Simulation summary

We ran r²SCAN on monoclinic O7Ti2Tl2 (No. 12) and found that its atomic volume is 14.7 Å³ per atom.